According to r²SCAN+rVV10, a Zr atom (bonded to 4 Cl, and to 3 O of the surface) of intact adsorbed ZrCl4 on hydroxylated anatase TiO$_2$(001) surface (4.7 terminal OH/nm²) (coverage 0.78 × 10¹⁴ cm⁻²) (remark: the real surface's full reconstruction is left out) has a d$_{min}$(Zr–Cl) of 2.40 Å, a longest Zr-Cl bond distance of 2.66 Å, a shortest Zr(adsorbate)–O(surface) bond length of 2.12 Å, a max. Zr-O bond length (adsorbate-substrate) of 2.20 Å and a vertical distance above the highest heavy atom of the adsorbate-free surface of 0.4 Å.

At the LC-ωPBE-D3(BJ)/SMD//B3LYP-D4 level, the aqueous oxidation of the Ge-H bond of Ge(GeH3)(SiH3)2-H (a cluster model of SiGe) by peracetic acid (3 further explicit waters, etchant at 1 mol/L, one-step oxidation) (remark: this method missed its lab check) shows a G(reactant complex) − G(separated reactants) at 25 °C of 17.8 kJ/mol, a relative free energy of the TS (Ge-H and O-O cleavage with Ge-O and H-O formation, separated reactants = 0, 25 °C) of 137.3 kJ/mol and a product-complex free energy at 25 °C, referenced to the free reactants of -334.4 kJ/mol.

According to PBEsol on HSE06 geometries, the $\mathrm{Li_{i}}$–$\mathrm{Mn_{Ga}}$ center in gallium(III) nitride (charge +1, spin 2, about C1 symmetry, nucleus: Ga with 4 N at 1.93 to 1.99 Å, 3.06 Å from the atom with the most spin) (remark: the isotropic part lacks core polarization) has an isotropic hf interaction constant a of ⁶⁹Ga of 18.3 MHz and a b(⁶⁹Ga) (axial hf term, A∥ = a + 2b) of 1.25 MHz.

At the PBEsol + Landauer transport level, Ag on the Al site at the Σ5 (310)[001] symmetric tilt grain boundary of L1_2 Al$_3$Sc (solute coverage of 1.89 nm⁻²) (remark: the same calculation in r2SCAN missed its lab check on pure metals' clean boundaries; may not be converged) shows a Δγ$_{GB}$ (specific resistance change from the clean GB) of 0.16 fΩ m², an ASR (area-specific resistance) of 1.92 fΩ m², a mean electron reflectivity of 52.7 % and a Landauer–Büttiker conductance per unit area of 0.2747 ×10¹⁵ S/m².

At the LAK on r²SCAN geometries level, a Ga atom (neighbours O at 1.82, 1.82, 1.89 and 1.89 Å; nearest metal In at 3.14 Å; 2.32 Å from the defect) at interstitial H (charge +1; as a hydroxyl; nearest metals Ga at 2.3 Å, In at 2.4 Å, Ga at 2.6 Å, In at 3.0 Å and In at 3.4 Å) in amorphous oxide of In and Ga in the atomic ratio 2:1 (remark: such values missed their lab check; a learned potential made the glass) shows a ⁷¹Ga quadrupole coupling constant (C_Q) of -20.5 MHz and an EFG tensor asymmetry of 0.19.

According to r²SCAN+rVV10//rev-vdW-DF2, adsorbed H$_2$O on Ir(100) (remark: the same calculation in rev-vdW-DF2 missed its lab check on binding energies) has a ΔG$_{ads}$ (harmonic approximation, 200 °C, 10 Pa) of 0.33 eV, a ΔG$_{ads}$ (harmonic approximation, 300 °C, 10 Pa) of 0.54 eV and a ΔG$_{ads}$ (harmonic approximation, 400 °C, 10 Pa) of 0.74 eV.

According to r2SCAN meta-GGA, AuSn (P6$_3$/mmc) (in the NiAs structure) has a q$_{Bader}$(Sn), 6-fold Au-coordinated site of 0.69 e and a q$_{Bader}$(Au) on the Au site with 2 Au and 6 Sn nearest neighbours of -0.69 e.

At the ωB97X-D3(BJ) level, the gas-phase oxidative addition CuCp + CH3OH → CuH(CH3O)Cp (remark: a species has a lower, rearranged form) shows a Hirshfeld (stockholder) charge of copper in the product of 0.53 e.

At the r²SCAN+rVV10 level, a single Au adatom on bare CoSi2(111), ending in a Si-Co-Si trilayer (non-reacted adsorption configuration) (remark: this method missed its lab check) shows an energy gain on adsorption of an isolated atom, E(slab) + E(free atom) − E(adatom/slab) of 4.16 eV.

At the B3LYP-D4/C-PCM with 12 explicit outer waters level, the triply charged cation [Rh(NH$_3$)$_3$(H$_2$O)$_3$]³⁺ in water (octahedral coordination, spin singlet) shows an avg. d(Rh–NH3) of 2.040 Å, an average rhodium–water bond length of 2.107 Å, a total number of HBs donated to the outer solvating waters of 12 and a no. of H-bonds accepted from outer H₂O of 2.

At the HSE06 hybrid DFT level, N on O's site near the interface of SiO2 on Si(001) (1.3 Å from interface 2 in a-SiO$_2$, coordinated by 2 Si) (remark: one site in one model; shallow levels aren't counted; includes a wider rearrangement of the stack) shows a stable defect charge state q from VBM to CBM of Si of -1 e.

According to r²SCAN ΔSCF on r²SCAN+rVV10 geometries, an O atom (bonded to C, and to Hf of the surface) of intact adsorbed HCOOH on surface-fluorinated monoclinic HfO$_2$(001) bearing 7.6 bridging fluorine atoms per square nanometer (coverage 0.95 × 10¹⁴ cm⁻²) (remark: not checked against measurements; one of several forms of this termination; the surface is metastable, as it has a lower form) has an O 1s core-electron binding energy shift (ΔCEBE) relative to O bound to C in an isolated HCOOH molecule of -0.20 eV, an O 1s CLS in the initial-state approximation, relative to O bonded to C in isolated HCOOH molecules of 1.49 eV and a final-state component ΔE$_{final}$ of the O 1s shift from O bonded to C in HCOOH gas of -1.69 eV.